{"formula": "C-type La2O3", "case": "Ag dopant on a La site, 24d site, 6-fold O coordination, mean distance 2.45 Å", "xc": "r2SCAN", "remark": "this charge state isn't settled", "distance from the Ag atom to its nearest neighbour, O (charge +3) [Å]": 2.03, "displacement of the Ag atom from the lattice site (charge +3) [Å]": 0.90, "distance from the Ag atom to its nearest neighbour, O (charge 0) [Å]": 2.05, "displacement of the Ag atom from the lattice site (charge 0) [Å]": 0.90, "distance from the Ag atom to its nearest neighbour, O (charge -1) [Å]": 2.15, "displacement of the Ag atom from the lattice site (charge -1) [Å]": 0.67}
{"formula": "amorphous indium gallium zinc oxide (In:Ga:Zn = 10:1:1 in atomic ratio) with interstitial hydrogen", "case": "realization no. 5 of the 177-atom cell, electron chemical potential at the CBM, atomic reference ½H2", "xc": "HSE06", "remark": "a learned potential made the glass; the activation energy is too high, to judge by measurements", "lowest formation energy plus long-range migration barrier (charge +1) [eV]": -0.39}
{"formula": "Ta single atom + V_S(top) + V_S(bottom), nearest pair, in free-standing 1T-SnS2 monolayer", "xc": "r2SCAN+rVV10", "remark": "this method missed its lab check", "energy relative to an adatom on the pristine sheet (at the transition state for passing through) [eV]": 0.37}
{"formula": "protonolysis reaction B(CH3)2(NH2)(g) + NH3(g) → B(CH3)(NH2)2(g) + CH4(g)", "xc": "ωB97X-D3(BJ)", "activation entropy at 298 K and 1 bar (from separated reactants, singlet path) [J/(mol K)]": -150.1, "zero-point contribution to the activation enthalpy (from separated reactants, singlet path) [kJ/mol]": -3.2}
{"formula": "C", "sg": "Fd-3m, cubic", "case": "substitutional Pt, charge +1, spin 1/2, about C3v symmetry, nucleus: C with 4 C at 1.50 to 1.56 Å and 1 Pt at 2.52 Å, 1.5 Å from the atom with the most spin, mean of 3 alike", "xc": "DD-PBE0 on HSE06 geometries", "isotropic ¹³C hyperfine coupling a [MHz]": -16.9, "axial ¹³C hyperfine coupling b (A∥ = a + 2b) [MHz]": 1.01, "net spin on the atom (in its Voronoi cell) [electrons]": 0.001}
{"formula": "adsorbed SiH2CH3 on tetragonal MoSi2(112) (Si termination, Si precoverage 16.9 nm⁻²)", "case": "cell cross-section 1.24 nm^2", "xc": "RPBE//rev-vdW-DF2", "remark": "the same calculation in rev-vdW-DF2 missed its lab check on clean surfaces; the surface itself rearranges; the layer rearranges into a lower form than its reference", "formation energy (against CH4(g), SiH4(g) and H2(g)) [eV]": 0.11, "change in adsorption energy from the clean surface (positive if weaker) [eV]": 0.27}
{"formula": "clean (001) surface of anatase TiO2", "case": "etch step *OH + *OH → *O + H2O(g) (H2O forming from OH and a neighbouring OH; once the site has reacted with 2 HF), 1.28 nm^2 surface supercell", "xc": "r2SCAN+rVV10", "remark": "the reference surface relaxed to a lower form; the saddle covers only a later part of the step; the surface is metastable, as it has a lower form", "Bader charge of the reacting H atom at the transition state [e]": 0.66}
{"formula": "RhSi", "sg": "Pnma", "case": "Cl migration by the interstitial mechanism, at rest Cl takes a site of Si and pushes that atom out", "xc": "r2SCAN+rVV10 on rescaled r2SCAN geometries", "remark": "not checked against measurements; the small cell strains the saddle, raising its energy; one hop wasn't confirmed by a DFT saddle, so a barrier may be higher", "migration barrier for diffusion along [010] (without zero-point energy) [eV]": 1.22, "migration barrier for diffusion along [010] (with zero-point energy from r2SCAN) [eV]": 1.21}